First-principles data

Within HSE06, strontium nickel phosphide (SrNi2P2) in No. 139 (+1.2% equibiaxial strain in (110)) is found to have a volume of 16.9 Å³/atom.